First-principles data

The reaction O-Ta(OEt)4* + H2O → O-Ta(OH)(OEt)3* + EtOH (co-reactant's ligand exchange; following O-H* + Ta(OEt)5 → O-Ta(OEt)4* + EtOH; the grafted Ta is bonded to one O and one OH of the surface) on α-cristobalite SiO2(101) surface with 4.9 single silanol groups/nm² (1.63 nm² cell) was studied in rev-vdW-DF2//r²SCAN+rVV10 (remark: not checked against measurements), where its E_ads before reaction (negative = bound) equals -0.82 eV, its E(separated products) − E(separated reactants) equals 0.62 eV, its reaction energy at the best site found, after byproduct desorption and relative to the separated reactants equals 0.11 eV, its reaction energy from isolated reactants to adsorbed products (before desorption) equals -0.54 eV and its desorption energy E_des of the gaseous product equals 1.16 eV.